Computed values

crystal	space group	theory	average volume per atom [Å³/atom]
trigonal Cd$_{3}$Se$_{2}$Te	No. 156	optPBE-vdW	32.2